Calculated properties

La2MnNi2 (Immm) was studied in DFT (r2SCAN), where its electronic DOS at the Fermi energy equals 0.77 per eV per atom. Within DFT (r2SCAN), Sr6NiPt (P-31c) is found to have an electronic DOS at the Fermi energy of 0.63 per eV per atom. Y₂ScHfAs₄ (P2/m, #10) was studied in DFT (r2SCAN), where its electronic DOS at the Fermi energy equals 0.21 per eV per atom. RhO (P42/mmc) was studied in DFT (r2SCAN), where its electronic DOS at the Fermi energy equals 0.60 per eV per atom. Within DFT (r2SCAN), La₂RuAuN (P4/mmm, #123) is found to have an electronic DOS at the Fermi energy of 0.40 per eV per atom. Within DFT (r2SCAN), MgMnGa2 (P4/mmm) is found to have an electronic DOS at the Fermi energy of 0.32 per eV per atom. La₅Ge₃Se (P6₃/mcm, #193) was studied in DFT (r2SCAN), where its electronic DOS at the Fermi energy equals 0.56 per eV per atom. Within DFT (r2SCAN), W₃Fe₃C (Fd3̄m, #227) is found to have an electronic DOS at the Fermi energy of 0.70 per eV per atom. MnNbO4 (I-4m2) was studied in r²SCAN+U, where its electronic DOS at the Fermi energy equals 0.026 per eV per atom. Cu13Ge3WS16 (P-43n) was studied in DFT (r2SCAN), where its electronic DOS at the Fermi energy equals 0.29 per eV per atom. Pd₅Cu₂Au (Immm, #71) was studied in DFT (r2SCAN), where its electronic DOS at the Fermi energy equals 0.89 per eV per atom. Within DFT (r2SCAN), Sc₄AuCSb (Cmcm, #63) is found to have an electronic DOS at the Fermi energy of 0.47 per eV per atom. Hf₂MoGa₅ (I4/mmm, #139) was studied in DFT (r2SCAN), where its electronic DOS at the Fermi energy equals 0.46 per eV per atom. Y₂Cd₃Pb₃ (Pmmm, #47) was studied in DFT (r2SCAN), where its electronic DOS at the Fermi energy equals 0.43 per eV per atom. Within DFT (r2SCAN), Mg₂VNi₉ (P4/mmm, #123) is found to have an electronic DOS at the Fermi energy of 0.52 per eV per atom. Ca₃Ac₂Sb₃O₁₄ (C2/m, #12) was studied in DFT (r2SCAN), where its electronic DOS at the Fermi energy equals 0.23 per eV per atom. Sc₄Mg₅Hf (P4/mmm, #123) was studied in DFT (r2SCAN), where its electronic DOS at the Fermi energy equals 0.91 per eV per atom. Sr₂Ir₃In₅ (Cmc2₁, #36) was studied in DFT (r2SCAN), where its electronic DOS at the Fermi energy equals 0.47 per eV per atom. Within DFT (r2SCAN), Ni₁₅Ge₄Si (P4/mmm, #123) is found to have an electronic DOS at the Fermi energy of 0.47 per eV per atom. Y₄Sb₃Se (Cmmm, #65) was studied in r²SCAN+rVV10, where its electronic DOS at the Fermi energy equals 0.23 per eV per atom. La₂NiPt₃P₄ (P4̄m2, #115) was studied in DFT (r2SCAN), where its electronic DOS at the Fermi energy equals 0.31 per eV per atom. Within DFT (r2SCAN), Ru3Sn2S2 (R-3m) is found to have an electronic DOS at the Fermi energy of 0.37 per eV per atom. Y₅NiRu₄ (P4/mmm, #123) was studied in DFT (r2SCAN), where its electronic DOS at the Fermi energy equals 0.47 per eV per atom. Y₂TaIr₃ (P6₃/mmc, #194) was studied in DFT (r2SCAN), where its electronic DOS at the Fermi energy equals 0.63 per eV per atom.